## theta-Al₂O₃, complex of a gallium dopant on an aluminum site and a nitrogen dopant on an oxygen site (GaAl–NO), ground-state structure at each charge state q
DFT-r2SCAN results
remark: the supercell may bias an open shell's anisotropy; not checked against measurements
dE_f/dε for biaxial strain in the (001) plane, tension positive, q = 0: -122 meV/%
dE_f/dε (uniaxial stress ∥ [100], tensile ε > 0, q = 0): -41 meV/%

## o-HfO₂ (#29), complex of a scandium dopant on a hafnium site and a tantalum dopant on a hafnium site (ScHf–TaHf), ground-state structure at each charge state q
DD-r2SCAN results
remark: the supercell may bias an open shell's anisotropy; not checked against measurements
strain derivative of the defect formation energy, dE_f/dε, for biaxial tension in the (001) plane, q = +1, E_F at the VBM: 76 meV/%
strain derivative of the defect formation energy under uniaxial tension along [100], charge state +1, Fermi level at the VBM: 9 meV/%

## tetragonal rutile O₂Sn, complex of a nitrogen dopant on an oxygen site and a zinc dopant on a tin site (NO–ZnSn), ground-state structure at each charge state q
DD-r2SCAN results
remark: the supercell may bias an open shell's anisotropy; not checked against measurements
strain derivative of the defect formation energy, dE_f/dε, for biaxial tension in the (001) plane, q = +2, E_F at the VBM: -104 meV/%
lowest slope of formation energy vs. tensile strain among defect orientations, uniaxial stress along [100], charge +2, Fermi level at the valence band maximum: -32 meV/%
max. dE_f/dε over orientations (uniaxial stress ∥ [100], tensile ε > 0, q = +2, E_F = E_VBM): -9 meV/%

## β-Ga₂O₃ (#12), complex of a calcium dopant on a gallium site and an iron dopant on a gallium site (CaGa–FeGa), ground-state structure at each charge state q
DFT-r2SCAN results
remark: the supercell may bias an open shell's anisotropy; not checked against measurements
dE_f/dε for biaxial strain in the (001) plane, tension positive, q = 0: -217 meV/%
dE_f/dε (uniaxial stress ∥ [100], tensile ε > 0, q = 0): -76 meV/%

## beta-N₄Si₃, complex of a carbon dopant on a silicon site and a titanium dopant on a silicon site (CSi–TiSi), ground-state structure at each charge state q
DFT-r2SCAN results
remark: the supercell may bias an open shell's anisotropy; not checked against measurements
strain derivative of the defect formation energy, dE_f/dε, for biaxial tension in the (001) plane, q = +1, E_F at the VBM: -153 meV/%
lowest slope of formation energy vs. tensile strain among defect orientations, uniaxial stress along [100], charge +1, Fermi level at the valence band maximum: -149 meV/%
max. dE_f/dε over orientations (uniaxial stress ∥ [100], tensile ε > 0, q = +1, E_F = E_VBM): 85 meV/%

## monoclinic ZrO2 (P21/c), Cl on O's site next to Sc on Zr's site, in its lowest form at each charge
DFT-HSE06 results
remark: the supercell may bias an open shell's anisotropy; unreliable, as a carrier is only weakly bound; not checked against measurements
strain derivative of the defect formation energy, dE_f/dε, for biaxial tension in the (001) plane, q = -1, E_F at the VBM: -233 meV/%
strain derivative of the defect formation energy under uniaxial tension along [100], charge state -1, Fermi level at the VBM: -68 meV/%